DFT results

| Formula | Symmetry | System | Theory | Remark | Vacancy-induced change in total magnetic moment [μ_B] |
|---|---|---|---|---|---|
| TiTaN2 | P4/mmm | neutral Va_N | r2SCAN | - | 0.00 |
| In6WO12 | R-3 | neutral O vacancy | r2SCAN | - | 0.00 |
| Cu3NbO4 | Pnma | neutral Va_O | r2SCAN | - | 0.00 |
| Ag2TiTeO6 | R3 | neutral Va_O | HSE06 | - | 0.00 |
| Cd2BeO3 | Cmc21 | neutral Va_O | r2SCAN | - | 0.00 |
| Zr3WN6 | Iba2 | neutral Va_N | r2SCAN | - | 1 |
| orthorhombic LaFeO3 | - | neutral Va_O | r2SCAN+U | - | 0.00 |
| Ba2Sc2O5 | Pbam | neutral Va_Ba | r2SCAN | unsure | 0.00 |